Calculated properties

Compound	Space group	Case	Functional	Result
AlScCO	R-3m	-	SevenNet-l3i5+D3(BJ) (machine-learned potential)	energy of formation -1.78 eV/atom
Ca5SrP3At3	Cm	at 3 GPa	PBEsol	lowest optical phonon at the zone centre (negative if imaginary) 57.71 cm⁻¹; mean electronic relative permittivity 6.984; long-wavelength refractive index (mean over directions) 2.643
AgCu	I4_1/amd	-	PBEsol	phonon-limited resistivity at 300 K 2.0 μΩ cm
Co2YGe2	I4/mmm	+3% biaxial strain in the (001) plane	MACE-MPA-0 (machine-learned potential)	lowest optical phonon at the zone centre (negative if imaginary) 101.4 cm⁻¹
ScSrSb	P4/nmm	-	r²SCAN	density of states within about 0.2 eV of the Fermi level 0.939 states/eV per atom; Drude plasma energy (mean over directions) 1.593 eV; Drude plasma energy (in the basal plane) 1.596 eV; Drude plasma energy (along c) 1.587 eV; resistivity times mean free path, ρλ (mean over directions) 36.91 10⁻¹⁶ Ω m²; resistivity times mean free path, ρλ (in the basal plane) 34.13 10⁻¹⁶ Ω m²
TiSi5C6	P3m1	-	PBEsol+DMFT	largest lasting moment of a d shell in the paramagnet 0.032 μB; largest instantaneous moment of a d shell 1.467 μB
ordered Si0.25Ge0.75	Imm2	-	PBEsol	energy of formation 0.02 eV/atom
TaIr5	Cmmm	+1.5% biaxial strain in the (001) plane, other dimensions held	SevenNet-0 (machine-learned potential)	energy relative to the unstrained cell 14.71 meV/atom; mean in-plane stress, positive in tension 10.17 GPa